{"compound": "amorphous SiO2 with an OH coverage of 4.1 nm⁻²", "system": "etch step (*O)2Si(OH)2 + H2O(g) + H2O(g) → (*O)Si(OH)3 + *OH + H2O(g) (H2O breaking the Si-O back bond, with a second H2O as the proton's relay), site with one Si atom initially bonded to four O atoms (1.60, 1.63, 1.64, 1.64 Å), 1.45 nm² surface cell", "method": "rev-vdW-DF2//r2SCAN+rVV10", "remark": "not checked against measurements; a better way to the gas may need less; one patch of a glass that a learned potential made; one site of one small amorphous model; the surface is metastable, as it has a lower form", "desorption energy of the gaseous product [eV]": 0.69}
{"compound": "bare amorphous Al2O3", "system": "etch step *OH + *OH → *O + H2O(g) (H2O forming from OH and a neighbouring OH; once the site has reacted with 2 HCl), at a site with one O that starts bonded to H at 0.97, Al at 1.85, Al at 1.88 and Al at 2.40 Å, whose 0.97 Å bond breaks, 1.11 nm² cell", "method": "HSE06-D3(BJ)//r2SCAN+rVV10", "remark": "not checked against measurements; includes a rearrangement after desorption; one patch of a glass that a learned potential made", "desorption energy of the gaseous product [eV]": 0.70}